compound & space group & case & method & remark & result \\
\hline
Ge dangling bond back-bonded to three Ge atoms near the GeO2/Ge(001) interface & - & 1.5 Å into the Ge from interface 2, total charge 0, reaction: Ge-H → bare Ge + H in a nearby bond & RPBE & one path at one site in one model; not checked against measurements & barrier for the forward reaction 1.69 eV; reverse activation energy 0.50 eV; reaction energy (negative = exothermic) 1.18 eV \\
gaseous CoCp2 & - & name: bis(cyclopentadienyl)cobalt & ωB97X-D3(BJ) & a ground state's spin is unsure & shortest centre–ligand Co–C bond distance 2.081 angstrom; longest Co–C distance from the central atom to a ligand 2.142 angstrom; cyclopentadienyl–cobalt–cyclopentadienyl angle 180 degrees \\
diamond cubic Si & Fd-3m & Co on Si's site, with the pure elements as reservoirs & rev-vdW-DF2 with HSE06 band edges & not checked against measurements & formation energy with the Fermi level at midgap 1.69 eV; defect charge state q (E_F at midgap) 0.00 e \\
a-InZnO (In:Zn = 1:1) & - & In atom (bonded to 6 O; 3.23 Å from the defect) at interstitial H (charge -1; as H on metal; nearest metals In at 1.8 Å, Zn at 2.3 Å, Zn at 2.7 Å, Zn at 2.9 Å and Zn at 3.0 Å) & LAK on r²SCAN geometries & such values missed their lab check, which had only other elements; a learned potential made the glass; usually not the lowest form at this charge; includes a lasting rearrangement of the glass & ¹¹⁵In NQCC (C_Q) 230 MHz \\
amorphous SiO2 surface with an OH density of 4.1 nm⁻² & - & HCOOH adsorbed, 1.45 nm² supercell & transition-state theory on rev-vdW-DF2//r²SCAN+rVV10 & not checked against measurements; one patch of a glass that a learned potential made; the slab has a lower form & Arrhenius activation energy for molecular desorption (250 °C) 0.74 eV; log10 k_des (k_des in s⁻¹) for desorption of the intact molecule at 150 °C 8.5; log10 k_des (k_des in s⁻¹) for desorption of the intact molecule at 250 °C 10.2; log10 k_des (k_des in s⁻¹) for desorption of the intact molecule at 350 °C 11.3; log10 k_des (k_des in s⁻¹) for desorption of the intact molecule at 450 °C 12.1 \\
reaction RuSi(s) + SiH2I2(g) → 1/2 Ru2Si3(s) + 1/2 SiI4(g) + H2(g) & - & - & rev-vdW-DF2 & not checked against measurements & electronic contribution to the reaction energy -0.41 eV; Gibbs reaction energy at 200 °C, all gases at 1 bar each -0.57 eV; Gibbs reaction energy at 300 °C, all gases at 1 bar each -0.60 eV; Gibbs reaction energy at 400 °C, all gases at 1 bar each -0.63 eV \\
Ti self-diffusion along the (11-21)[1-100] symmetric tilt grain boundary in hcp Ti & - & - & DFT (r2SCAN) & this method missed its lab check; not relaxed in its magnetic state; may depend on the cell's width & migration energy of the Ti self-interstitial atom (SIA) in the [11-2-6] direction 0.50 eV \\
C16 Zr2Ni & I4/mcm & relaxed using the r2SCAN functional & r²SCAN + spin-orbit coupling & - & ⟨v_F⟩ 2.81 ×10⁵ m/s \\
bare Cu(111) & - & bis(cyclopentadienyl)cobalt adsorbed on a full inhibitor layer of butanethiol (bound by BuSH → C4H9S* + ½ H2; 6.1 per nm²), less one molecule per cell,, 1.48 nm² cell, gas at 10 Pa & transition-state theory on rev-vdW-DF2//r²SCAN+rVV10 & not checked against measurements; with estimated vibrations & common logarithm of the fraction of sites occupied by the intact molecule at equilibrium at 250 °C, disregarding reactions -9.5 \\
an adlayer of NH3 on Rh(111) & - & 1.01 nm² cell & harmonic free energies on rev-vdW-DF2 & rough, and ignores reactions & equilibrium areal density of the adsorbate at 200 °C and a NH3 pressure of 10 Pa 0.0 per nm²; equilibrium areal density of the adsorbate at 300 °C and a NH3 pressure of 10 Pa 0.0 per nm²; equilibrium areal density of the adsorbate at 400 °C and a NH3 pressure of 10 Pa 0.0 per nm² \\
wurtzite-structure AlN containing 12.5 at.% gallium and 12.5 at.% lanthanum relative to total cations & - & fully relaxed, single Al36Ga6La6N48 SQS & r²SCAN+rVV10 & this method missed its lab check & electronic dielectric constant in the basal plane 5.10; high-frequency dielectric constant parallel to the c axis 5.22 \\
the gas-phase reaction CH3NC(CH3)NCO → CH3NCCH2 + NHCO & - & - & r²SCAN-D4//PBE0-D3(BJ) & not checked against measurements & reaction enthalpy at 298 K 121.4 kJ mol⁻¹ \\
ligand redistribution AlCl3(g) + AlI3(g) → AlCl2I(g) + AlClI2(g) & - & - & CCSD(T)//ωB97X-D3(BJ) & not checked against measurements & enthalpy of reaction at 298 K 2.6 kJ mol⁻¹ \\
fluorosilicate glass (SiOF) with 7% F (modelled as Si36F8O68) & - & reaction Si-O + HCl → Si-Cl + H-O of one molecule with one Si-O bond, at one 1.62 Å bond picked for a low transition state, with the attacked Si bonded to 4 O, and the leaving O to 2 Si at an angle of 131° to the bond & rev-vdW-DF2 on r²SCAN+rVV10 geometries & the same calculation in r2SCAN+rVV10 missed its lab check on reaction energies; the glass is a bond-switching model & energy of reaction from the separated gas molecule and glass, negative when energetically favored 0.74 eV \\
the gas-phase ion-pair formation e⁻ + PhCN → C7H4N⁺ (SMILES N#Cc1[c]cccc1) + H⁻ + e⁻ & - & parent molecule: benzonitrile & r²SCAN-D4//ωB97X-D3(BJ) & not checked against measurements & thermochemical threshold at 0 K 12.99 eV \\
gas-phase dissociation AuMe(CO) → AuMe + CO & - & - & ωB97M-V//ωB97X-D3(BJ) & not checked against measurements & bond dissociation energy at 0 K 1.43 eV \\